DFT results

crystal	symmetry	experiment	functional	remark	heat of formation [eV per atom]
Sb$_2$Se$_3$	Pnma, No. 62	formation enthalpy = -127.7 kJ/mol (298 K)	SevenNet-l3i5+D3(BJ) (machine-learned potential)	-	-0.3
cubic perovskite BaTiO$_3$	-	BaTiO3 (P4mm): formation enthalpy = -1659.8 kJ/mol (298 K)	SCAN	-	-3.4
LaBiN$_2$Br$_2$	Pmm2, No. 25	-	rVV10	doubtful: it includes the strain energy of another functional's geometry	-0.5
Mg$_2$CdZnO$_4$	Pmm2, No. 25	-	PBEsol	-	-1.9
Ga$_2$AlP$_2$Sb	P3m1, No. 156	-	LDA	-	-0.3
AgInPCl	P3m1	-	PBEsol	-	-0.3
Cs$_2$Sb$_2$Ni$_2$O$_7$	P-3m1, No. 164	-	PBE+U	-	-1.5
Hf$_6$V$_3$W$_4$P	P6$_3$/mmc, No. 194	-	PBE	-	-0.1
ScAlN2	C2/m	-	PBE	-	-1.5
Fe$_2$PtCo$_9$	P4/mmm, No. 123	-	MACE-MPA-0 (machine-learned potential)	-	0.0
Ta2NbP3	P-6m2	-	LDA	doubtful: it includes the strain energy of another functional's geometry	-1.0
Sr$_2$SnTiO$_6$	Fm-3m, No. 225	-	rSCAN	-	-3.0
Ca$_2$TiPbO$_6$	Fm-3m, No. 225	-	PBE	-	-2.3
TiZr$_2$N$_3$	P-3m1, No. 164	-	SevenNet-l3i5 (machine-learned potential)	-	-1.7
InGaSe$_3$	R-3, No. 148	-	r2SCAN	-	-0.6
cubic perovskite CaTiO$_3$	-	CaTiO3 (β): formation enthalpy = -1660.6 kJ/mol (298 K)	r2SCAN	doubtful: it includes the strain energy of another functional's geometry	-3.4